First-principles data

RhF6 + HI → RhF5I + HF (gas-phase protonolysis) by ωB97X-D3(BJ) → Rh-F distance (reacting bond in the first reactant) 1.81 Å, Rh-F Mayer bond order (reacting bond in the first reactant) 0.90, Hirshfeld charge on the Rh in the first reactant 1.05 e, H-I distance (reacting bond in the second reactant) 1.61 Å, H-I Mayer bond order (reacting bond in the second reactant) 0.99
gaseous RhF2(OH), name: difluoro(hydroxo)rhodium by ωB97X-D3(BJ) → Rh-F distance (center to ligand) 1.836 Å, Rh-O distance 1.843 Å, F-Rh-F angle 161 degrees, smallest F-Rh-O angle 99 degrees, largest F-Rh-O angle 100 degrees